[PBEsol] CdZn4SeTe4 (R3m): hole effective mass (harmonic mean over directions) = 0.202 m₀, Hill-averaged shear modulus GH = 21.49 GPa, Hill Young's modulus EH = 56.33 GPa, elastic constant C11 = 81.49 GPa, elastic constant C12 = 33.87 GPa
[mBEEF] Cs2MgCdSbAs (I212121): hole effective mass (harmonic mean over directions) = 0.483 m₀, mixing enthalpy with respect to P-4m2 Cs2MgCdAs2 and P-4m2 Cs2MgCdSb2 = 8.485 meV per atom